At the GFN1-xTB (tight binding) level, CuAu-type In0.5Ga0.5P shows an energy of mixing from InP and GaP in the F-43m structure of -126 meV/atom.